Within r2SCAN+rVV10, HF on unpassivated CoSi2(111), Si-Co-Si trilayer-terminated (molecularly adsorbed at 0.91 per nm²) is found to have a q_ads (Bader, net) of -0.08 e and a Φ(with adsorbate) − Φ(without adsorbate) of 0.58 eV.
CHCNC on Ru(10-15) was studied in rev-vdW-DF2, where its total net Bader charge summed over the adsorbate atoms equals -1.30 e, its Δφ on adsorption at 1.35 nm² per adsorbate equals -0.01 eV and its maximum harmonic vibrational wavenumber of the adsorbate equals 2974 cm⁻¹.
atomic H adsorbed on Al/Ir-terminated IrAl(110) precovered with 3.9 Al per nm² (in-plane cell area 1.02 nm²) was studied in rev-vdW-DF2, where its total net Bader charge summed over the adsorbate atoms equals -0.71 e, its change in surface work function after adsorption equals 0.16 eV and its maximum harmonic vibrational wavenumber of the adsorbate equals 1794 cm⁻¹.
HCl on the (110) surface of molybdenum precovered with 5.3 carbon atoms per nm² (in-plane cell area 1.12 nm²) was studied in rev-vdW-DF2 (remark: an adsorbed state may be short-lived; the layer has a lower arrangement that the search missed), where its total net Bader charge summed over the adsorbate atoms equals 0.01 e, its change in surface work function after adsorption equals -0.43 eV and its maximum harmonic vibrational wavenumber of the adsorbate equals 2674 cm⁻¹.
SiHCl3 adsorbed on TiN(111) with a full monolayer of O at the next N lattice sites and 1/3 ML H bonded to the O (molecularly adsorbed at 1.08 per nm²) was studied in r2SCAN+rVV10 (remark: an idealized termination), where its q_ads (Bader, net) equals 0.02 e and its Φ(with adsorbate) − Φ(without adsorbate) equals -0.20 eV.
Within r2SCAN+rVV10, TiCl4 on freestanding 1L-WSe2 (molecularly adsorbed at 0.66 per nm²) is found to have a q_ads (Bader, net) of -0.03 e and an adsorption-induced vacuum level shift of 0.01 eV.
Within r2SCAN+rVV10, O2 adsorbate on hexagonal La2O3(0001) bearing 10.0 OH per nm² from hydroxylation (molecularly adsorbed at 0.83 per nm²) (remark: one of several forms of this termination; the surface is metastable, as it has a lower form) is found to have a q_ads (Bader, net) of -0.06 e, an adsorption-induced vacuum level shift of 0.04 eV and an absolute value of the Hirshfeld magnetic moment on the adsorbate of 1.92 μ_B.
octafluorocyclobutane adsorbed on Si(100)-(2×1), with one Cl on each dimer atom (coverage 0.85 per nm², intact) was studied in r2SCAN+rVV10, where its q_ads (Bader, net) equals -0.02 e and its adsorption-induced vacuum level shift equals -0.02 eV.
Within r2SCAN+rVV10, BF3 on a free-standing graphene monolayer (molecularly adsorbed at 0.77 per nm²) is found to have a q_ads (Bader, net) of -0.03 e and a Φ(with adsorbate) − Φ(without adsorbate) of 0.05 eV.
Within r2SCAN+rVV10, AlMe2Cl adsorbed on 4H-SiC(000-1), with one H on each top C atom (molecularly adsorbed at 1.02 per nm²) is found to have a q_ads (Bader, net) of 0.00 e and an adsorption-induced vacuum level shift of 0.14 eV.
SiH3(NEt2) adsorbed on hydroxylated monoclinic HfO2(-111), with 2.3 terminal OH and 2.3 bridging OH per nm² (molecularly adsorbed at 0.76 per nm²) was studied in r2SCAN+rVV10, where its q_ads (Bader, net) equals 0.28 e and its adsorption-induced vacuum level shift equals -0.25 eV.
SiH2N(C(CH3)(NCH3))(CH3) on Cu(111) was studied in rev-vdW-DF2, where its total net Bader charge summed over the adsorbate atoms equals -0.04 e, its Δφ on adsorption at 0.9 nm² per adsorbate equals -1.31 eV and its maximum harmonic vibrational wavenumber of the adsorbate equals 3075 cm⁻¹.